Calculated properties

The band of the antisymmetric deformation of CH3 bonded to O (6 modes per cell) at the reacting site before the step O-Hf(OMe)3* + H2S → O-Hf(OMe)2(SH)* + MeOH (earlier: Hf(OMe)4 monomer binds at O-H and loses OMe as MeOH) on hydroxylated (101) face of α-cristobalite SiO₂ with 4.9 OH nm⁻² present as single silanols (A_cell = 1.6 nm²) was studied in rev-vdW-DF2 (remark: such values missed their lab check in r2SCAN+rVV10), where its intensity-weighted band center in the harmonic approximation equals 1442 cm⁻¹.